DFT results

reaction iPr-dad* → CH3CH(CH3)NCHCHNC(CH3)CH3* + H* on Al/Ni-terminated NiAl(110), iPr-dad: 1,4-diisopropyl-1,4-diazabutadiene; harmonic transition-state theory on optB88-vdW//rev-vdW-DF2 (remark: the same calculation in rev-vdW-DF2 missed its lab check on barriers); log10 of the rate constant of the forward reaction in s⁻¹ at 200 °C 5.7; log10 of the rate constant of the forward reaction in s⁻¹ at 300 °C 6.9; log10 of the rate constant of the forward reaction in s⁻¹ at 400 °C 7.8; log₁₀(k_−1/s⁻¹), reverse step, per site with θ = 1 for each reacting adsorbate, T = 300 °C 8.0; log10 of the reactive sticking probability at 300 °C 0.0
the reaction cyclo[CCCHCHCHCH]* → cyclo[CCCCHCHCH]* + H* on Ir(111); harmonic transition-state theory on r²SCAN+rVV10//rev-vdW-DF2 (remark: the same calculation in rev-vdW-DF2 missed its lab check on barriers); log10 of the rate constant of the forward reaction in s⁻¹ at 200 °C 2.7; log10 of the rate constant of the forward reaction in s⁻¹ at 300 °C 4.4; log10 of the rate constant of the forward reaction in s⁻¹ at 400 °C 5.7; log₁₀(k_−1/s⁻¹), reverse step, per site with θ = 1 for each reacting adsorbate, T = 300 °C 8.6